formula	space group	system	theory	remark	result
CuP2WSe6	C2	-	r2SCAN+rVV10	doubtful: a missing or small moment may come from starting with too little spin, or none	density of states N(E) averaged over approximately E_F ± 0.2 eV 0.514 states/eV per atom
MgSnPSb	I212121	-	TPSS	-	electron effective mass m* 0.08 m_0
In3Ga2Sb4As	I-4m2	-	PET-OMat-S (machine-learned potential)	without LO-TO splitting	maximum zone-center phonon frequency (no LO-TO splitting) 203 1/cm
Hf3S3Se2Te	P3m1	-	r2SCAN+D3(BJ)	-	formation energy per atom -1.6 eV atom⁻¹
C10H6O2	P-1	-	rVV10	doubtful	harmonic mean of the directional hole effective masses 1.590 m_0
Li2MoO4	Fd-3m	-	HSE06	-	calculated band gap 5.6 eV
WMo2Ge2Si4	C2/m	-	r2SCAN	-	unit cell dimension a 12.56 Å; cell length b 3.248 Å; c-axis lattice parameter 7.932 Å; mass per unit volume 8.377 g/cc; mean nearest-neighbor separation 2.596 Å; conventional unit-cell parameter β 129.1 °
RbMgCrF6	P312	-	PBEsol+DMFT	-	maximum dynamically screened moment of a d shell in the paramagnetic state 2.931 μ_B; largest unscreened (instantaneous) d-shell local moment 3.013 μ_B
CaPS3	R-3	+3% strain applied along the [1-100] axis	HSE06+D3	-	calculated band gap 3.8 eV
Pb2SnSi3C6	P1	-	PBEsol+D3(BJ)	-	calculated band gap 0.0 eV
Mg2Al2O5	P63/mmc	-	r2SCAN	-	optical reflectance for 589 nm light 6.938 %; real refractive index (589 nm) 1.715; extinction coefficient at 589 nm 0.000; real refractive index (193 nm) 1.934; extinction coefficient at 193 nm 0.250
GeBiSbSe4	-	2D sheet	r2SCAN	-	mean nearest-neighbor separation 2.795 Å; z_max − z_min of the atomic positions 10.21 Å; unit cell dimension a 4.061 Å; cell length b 7.046 Å; mean radius of the first coordination shell around the selenium site 2.900 Å
C8H4N2	P21/c	at 3 GPa	evGW@r2SCAN	-	calculated E_g^dir 5.679 eV
In4Se5S3	Cm	Cm site ordering, fraction of unlike pairs = 44%	r2SCAN+D3(BJ)	-	formation energy per atom -0.6 eV atom⁻¹
URuGa	P-62m	+1.5% strain applied along the [0001] axis	r2SCAN	-	density of states N(E) averaged over approximately E_F ± 0.2 eV 1.076 states/eV per atom; spin polarization P close to the Fermi level 33.67 %; largest local spin magnetic moment μ_spin 1.992 μ_B
Hf2ZrCo4Ge2Si2	Immm	-	r2SCAN+rVV10	-	volume per atom 14 Å3/atom
In4GaAlN3As3	Cm	at p = 5 GPa	PBEsol	-	volume per atom 18 Å3/atom
vanadium(II) sulfide (VS)	P63mc	spiral order, spins rotating in 90° steps	PBEsol	-	density of states N(E) averaged over approximately E_F ± 0.4 eV 0.919 states/eV per atom; largest local spin magnetic moment μ_spin 1.963 μ_B; total energy difference ΔE relative to the FM-initialised state -4.615 meV per V atom
SrBiF6	R-3m	at p = 8 GPa	OFR2	-	volume per atom 13 Å3/atom
TaCo2Al3	P4/mmm	-	LDA	-	density of states N(E) averaged over approximately E_F ± 0.2 eV 0.501 states/eV per atom
Cd3BeSe4	R3m	-	BEEF-vdW	-	calculated band gap 0.8 eV
CH2ClI	Pna21	+1% biaxial strain in the (001) plane, other dimensions held	r2SCAN+D3(BJ)	-	mean nearest-neighbor separation 1.435 Å; shortest Cl–X distance (X in the first shell) 1.768 Å; longest Cl–X distance (X = first-shell neighbor) 1.770 Å
monoclinic aluminum orthoniobate	-	-	PBEsol	doubtful	electron effective mass m* 1.29 m_0
Na2SnBrI3	I4mm	-	PBEsol	-	calculated band gap 0.8 eV